AuMgSrSi2 (I-4m2, No. 119) by PET-OMat-S (machine-learned potential) → lowest optical phonon at the zone centre (negative if imaginary) 81.58 cm⁻¹
Bi2Pt2Pd (R-3m, No. 166), -2% (0001) biaxial strain by r2SCAN+SOC → density of states within about 0.2 eV of the Fermi level 0.461 states/eV per atom, energy relative to the unstrained cell 8.658 meV/atom, mean in-plane stress, positive in tension -3.123 GPa
černýite (SnCdCu2S4), +1.2% [001] uniaxial strain by DFT-PBEsol (remark: without LO-TO splitting) → highest zone-center phonon 337 cm-1
AgPd (P-6m2, No. 187) by DFT-PBEsol → volume 15 Å³/atom
ZnBa2Te2F2 (P-4m2, No. 115) by AM05 → hole mass (harmonic mean over directions) 0.644 m_e
AlInAsSb (Pmm2, No. 25), (100) plane strained biaxially by -3.6%, remaining dimensions unchanged by r2SCAN0 → theoretical band gap 2.0 eV
Cu3InO2 (P2, No. 3) by DFT-r2SCAN (remark: without LO-TO splitting) → highest zone-center phonon 659 cm-1
CeNiGe3 (Fmm2) by AM05 → magnetic moment 0.1 μB/atom